compound	case	method	remark	result
bare Al(111) slab	C atom (in C5O5W; bonded to O and W; one of 5 alike) of the adsorbed product of the step W(CO)6 → W(CO)5* + CO*, adsorbed at an areal density of 0.91/nm²	r2SCAN+rVV10	the product may have lower forms	C–O bond length 1.15 Å; C–W bond length 2.05 Å; vertical offset Δz from the highest non-H atom of the pre-adsorption surface 2.9 Å
bare (10-10) facet of hexagonal wurtzite ZnO	C atom (in C9H21O3Ti; bonded to 3 H and C; C-C 1.51 Å; one of 4 alike) of the adsorbed product of the step Ti(OiPr)4 → Ti(OiPr)3* + OiPr*, adsorbed at an areal density of 0.75/nm²	r2SCAN on r2SCAN+rVV10 geometries	the product may have lower forms	Bader charge on C in the ground state 0.02 e; Q_Bader of C (final state, incl. core-hole charge) -1.12 e; adsorbate Bader electron gain in the core-hole state (overstates charge transfer) 0.19; range of initial-state C 1s core-level shifts among like atoms (max − min) 0.37 eV
SiO2(101) (α-cristobalite, 4.9 single silanols/nm²)	band of the Si-O stretch of OH bonded to Hf and Si (one mode per cell) at the reacting site after the step Hf-O-H* + SiH(NMe2)3 → Hf-O-SiH(NMe2)2* + HNMe2 (earlier: HfCl4 binds at O-H and loses Cl as HCl, then H2O replaces the grafted group's Cl with OH, releasing HCl (three times)), simulation cell of 1.6 nm²	DFT-PBEsol	the product may have lower forms	d_avg of the bonds involved in the stretching mode 1.676 Å
nickel substituted for titanium at the (131) twin boundary in C54-structured TiSi2	0.73 nm² of boundary area per solute atom, cell axes in order of increasing length a, b, c	DFT-r2SCAN	not checked against measurements	solute binding energy at the most stable site relative to a substitutional site in bulk TiSi2, negative if bound -0.79 eV
a Ge vacancy near the interface of HfO2 on Ge(001)	7.5 Å into the Ge from interface 1, the upper (001) face of Ge against HfO2, at a site bonded to 4 Ge, Fermi level at the VBM of Ge, against Ge	HISS	one site in one model; not converged with the cell's size; an unsure charge correction; not checked against measurements	defect formation energy in charge state -4 6.68 eV
the reaction Sc(Me-amd)Cp2* → ScCp2* + Me-amd* on Sc/Si-terminated ScSi(010) (axes c < a < b)	Me-amd: N,N'-dimethylacetamidinate	rev-vdW-DF2	-	Sc-N separation at the saddle point for the dissociating bond 2.65 Å; ν_imag of the transition state (magnitude, slab frozen) 107 1/cm; q_ads(TS), net Bader charge -0.96 e; ZPE correction to Ea,fwd -0.01 eV
perovskite LaLuO3	(111) film at -2% biaxial strain, space group P21/c, pseudocubic axes a ≤ b ≤ c	DFT-PBEsol	the same calculation in r2SCAN+rVV10 missed its lab check; r2SCAN+rVV10 missed a lab check of how strain shifts anatase's soft mode	soft phonon frequency for polarization along a 88 1/cm; frequency of the soft mode polarized along b 133 1/cm; ω_soft (E ∥ c) 133 1/cm; soft-mode fraction of the ionic dielectric constant along a 0.34; fraction of the b-axis ionic permittivity due to the soft mode 0.18; soft-mode dielectric strength normalised to the sum over all polar phonons (E ∥ c) 0.18
Re_4 on clean TiC(100)	most stable structure located, not reacted with the substrate	r2SCAN+rVV10	this method missed its lab check	average adatom–adatom binding energy per atom of the cluster, isolated-adatom reference (positive = attractive) 1.46 eV; ΔE for detaching one adatom to infinite separation on the surface 3.59 eV; energy per atom relative to the bulk metal 1.87 eV; per-atom atomization energy of the supported cluster, to free atoms and the bare surface 6.09 eV; reaction energy for dissociation into adsorbed fragments of 2 and 2 atoms 4.57 eV
amorphous-phase Ga2O3	Ga atom (bonded to 4 O; 2.94 Å from the defect) at interstitial H (charge -1; as a hydroxyl; nearest metals Ga at 2.4 Å, Ga at 2.5 Å, Ga at 2.7 Å, Ga at 2.7 Å and Ga at 2.8 Å)	HSE06 on r2SCAN geometries	such values missed their lab check; a learned potential made the glass; metals trap two of the electrons; the sign means little, as η is near 1	⁷¹Ga QCC (C_Q) 20.7 MHz
(-111)-oriented monoclinic ZrO2 after surface hydroxylation (4.5 × 10¹⁴ OH/cm² in bridging sites)	Cl atom (bonded to Al, and to Zr of the surface) of intact adsorbed AlCl3, adsorbed at an areal density of 0.75/nm²	PBEsol ΔSCF on r2SCAN+rVV10 geometries	its lab check passed, but had no case like this; a bond of the surface opens	EB(Cl 2p3/2) (adsorbate-free surface E_vac = 0, calibrated to one experimental line) 203.54 eV
Si3Ge (P-4m2) doped with nitrogen to 2.5×10²⁰ cm⁻³ (0.694% of the silicon sites)	ordered alloy, periodic neutral dopants, site beside 4 Si, r2SCAN lattice of the undoped material, site symmetry m, SOC not included	LAK on r2SCAN geometries	not checked against measurements	doped-to-undoped conduction band velocity ratio at the filling level for one electron per dopant, corrected for supercell band folding 0.95; unfolded conduction band (CB) weight at the Fermi level for an electron density equal to the dopant density 93 %; fraction of conduction-band weight on nitrogen at the level one electron per dopant would fill to 0.4 %; projected weight of the undoped conduction band on the atom to be replaced, at the level one electron per dopant would reach 0.3 %
the reaction MoI4* + Zn* → MoI3* + ZnI* on Mo(110) precovered with 14.3 Zn per nm²	1.12 nm² cell	optB88-vdW//rev-vdW-DF2	the same calculation in rev-vdW-DF2 missed its lab check on clean surfaces' barriers; the path's real top is probably higher; only an estimate, as no saddle converged	reaction barrier referenced to the separately adsorbed reactants 0.33 eV
reaction Ir(hfac)(CO)2(g) + 1/2 SiH4(g) → Ir(s) + 1/2 SiH3OC(CF3)(CHC(CF3)(O))(g) + 1/2 Hhfac(g) + 2 CO(g)	Hhfac: hexafluoroacetylacetone (enol), hfac: hexafluoroacetylacetonate	RPBE//rev-vdW-DF2	this method missed its lab check, putting depositions too far uphill	ZPE-uncorrected reaction energy (electronic energies only) 1.18 eV; Gibbs free energy of reaction at 200 °C and 1 bar partial pressure of each gas -0.04 eV; Gibbs free energy of reaction at 300 °C and 1 bar partial pressure of each gas -0.28 eV; Gibbs free energy of reaction at 400 °C and 1 bar partial pressure of each gas -0.52 eV
monoclinic HfO2	Sn at the Hf position paired with Sn at the Hf position, net charge -2 e	DFT-r2SCAN	-	Bader atomic charge at a single O site (distance to defect centre: 5.1 Å) -1.29 e
initially adsorbate-free p(2×2) asymmetric-dimer Si(100) slab with Cl added at an areal density of 10.2 nm⁻²	one impact of a neutral 15 eV Ar atom, θi = 0°, aim point 0.1 Å off the centre of the largest gap between the top atoms, impact parameters 0.29 Å to Cl (1.1 Å below the top) and 0.60 Å to Si (3.0 Å below the top), T = 0 K	r2SCAN molecular dynamics	one trajectory, not a mean	max. Ar depth relative to the highest host atom (positive below, negative above) -0.23 Å; nearest approach of the impinging particle to any chlorine atom 1.79 Å; largest recoil energy imparted to any one silicon atom of the target 4.44 eV; largest recoil energy imparted to any one chlorine atom of the target 7.13 eV
amorphous 1:2:1 indium-gallium-zinc oxide	O atom (bonded to 2 In and 1 Ga; 2.90 Å from the defect) at an O vacancy holding one H (charge +1; as H on metal; the missing O was bonded to 1 In and 2 Ga; nearest metals Ga at 1.6 Å, Ga at 2.8 Å, In at 2.8 Å, In at 2.9 Å and Zn at 3.2 Å)	LAK on r2SCAN geometries	such values missed their lab check; a learned potential made the glass	¹⁷O C_Q 4.41 MHz